Mg5Pd4Zn4 in I4/m, No. 87 was studied in r2SCAN, where its Pd 4d PDOS at E_F (states/eV/Pd atom) equals 0.11 and its Zn 3d PDOS at E_F (states/eV/Zn atom) equals 0.006.
TiCrRhZn in F-43m was studied in r2SCAN, where its Ti 3d PDOS at E_F (states/eV/Ti atom) equals 0.073, its Cr 3d PDOS at E_F (states/eV/Cr atom) equals 0.067, its Rh 4d PDOS at E_F (states/eV/Rh atom) equals 0.045 and its Zn 3d PDOS at E_F (states/eV/Zn atom) equals 0.001.
CoLaSi3 in Cmmm, No. 65 was studied in r2SCAN, where its La 5d PDOS at E_F (states/eV/La atom) equals 0.47, its La 4f PDOS at E_F (states/eV/La atom) equals 0.053, its Co 3d PDOS at E_F (states/eV/Co atom) equals 0.90 and its Si 3p PDOS at E_F (states/eV/Si atom) equals 0.20.
Sc3Co7Ni2 in R-3m was studied in r2SCAN, where its Sc 3d PDOS at E_F (states/eV/Sc atom) equals 0.45, its Co 3d PDOS at E_F (states/eV/Co atom) equals 0.99 and its Ni 3d PDOS at E_F (states/eV/Ni atom) equals 0.68.
CuHg2GaSe4 in I-4 was studied in r2SCAN+rVV10, where its Cu 3d PDOS at E_F (states/eV/Cu atom) equals 0.010, its Hg 5d PDOS at E_F (states/eV/Hg atom) equals 0.001, its Ga 4s PDOS at E_F (states/eV/Ga atom) equals 0.00, its Ga 4p PDOS at E_F (states/eV/Ga atom) equals 0.00 and its Se 4p PDOS at E_F (states/eV/Se atom) equals 0.004.
L10 CuNi was studied in r2SCAN, where its Ni 3d PDOS at E_F (states/eV/Ni atom) equals 1.28 and its Cu 3d PDOS at E_F (states/eV/Cu atom) equals 0.29.
AgBi2SnSe5 in Cmc21 was studied in r2SCAN+rVV10, where its Ag 4d PDOS at E_F (states/eV/Ag atom) equals 0.065, its Bi 6s PDOS at E_F (states/eV/Bi atom) equals 0.005, its Bi 6p PDOS at E_F (states/eV/Bi atom) equals 0.16, its Sn 5s PDOS at E_F (states/eV/Sn atom) equals 0.41, its Sn 5p PDOS at E_F (states/eV/Sn atom) equals 0.17 and its Se 4p PDOS at E_F (states/eV/Se atom) equals 0.23.
Within r2SCAN, Ag2La3Mg5 in P4/mbm, No. 127 is found to have a La 5d PDOS at E_F (states/eV/La atom) of 1.34, a La 4f PDOS at E_F (states/eV/La atom) of 0.095 and an Ag 4d PDOS at E_F (states/eV/Ag atom) of 0.035.
Within r2SCAN, AlCaCuMg in C2/m, No. 12 is found to have a Ca 3d PDOS at E_F (states/eV/Ca atom) of 0.65, a Cu 3d PDOS at E_F (states/eV/Cu atom) of 0.12 and an Al 3p PDOS at E_F (states/eV/Al atom) of 0.83.
Within r2SCAN+rVV10, AsNi5Se2 in I4/mmm, No. 139 is found to have a Ni 3d PDOS at E_F (states/eV/Ni atom) of 0.81, an As 4s PDOS at E_F (states/eV/As atom) of 0.033, an As 4p PDOS at E_F (states/eV/As atom) of 0.40 and a Se 4p PDOS at E_F (states/eV/Se atom) of 0.48.
Mg2Ni2Sn in C2/c, No. 15 was studied in r2SCAN, where its Ni 3d PDOS at E_F (states/eV/Ni atom) equals 0.58, its Sn 5s PDOS at E_F (states/eV/Sn atom) equals 0.053 and its Sn 5p PDOS at E_F (states/eV/Sn atom) equals 0.51.
Within r2SCAN+U, Fe3MnO12Sr4 in Im-3m, No. 229 is found to have a Sr 4d PDOS at E_F (states/eV/Sr atom) of 0.005, a Mn 3d PDOS at E_F (states/eV/Mn atom) of 0.084, a Fe 3d PDOS at E_F (states/eV/Fe atom) of 0.11 and an O 2p PDOS at E_F (states/eV/O atom) of 0.22.
Within r2SCAN+rVV10, SbTe3 in P4/mmm, No. 123 is found to have a Sb 5s PDOS at E_F (states/eV/Sb atom) of 0.024, a Sb 5p PDOS at E_F (states/eV/Sb atom) of 0.82, a Te 5s PDOS at E_F (states/eV/Te atom) of 0.041 and a Te 5p PDOS at E_F (states/eV/Te atom) of 0.41.
Within r2SCAN, BaPdCuSn2 in I-4m2 is found to have a Ba 5d PDOS at E_F (states/eV/Ba atom) of 0.63, a Pd 4d PDOS at E_F (states/eV/Pd atom) of 0.29, a Cu 3d PDOS at E_F (states/eV/Cu atom) of 0.13, a Sn 5s PDOS at E_F (states/eV/Sn atom) of 0.053 and a Sn 5p PDOS at E_F (states/eV/Sn atom) of 0.62.
rock-salt vanadium carbide in Fm-3m, No. 225 was studied in r2SCAN, where its V 3d PDOS at E_F (states/eV/V atom) equals 0.92 and its C 2p PDOS at E_F (states/eV/C atom) equals 0.13.
Within r2SCAN, L10-ordered AuFe is found to have a Fe 3d PDOS at E_F (states/eV/Fe atom) of 0.61 and an Au 5d PDOS at E_F (states/eV/Au atom) of 0.14.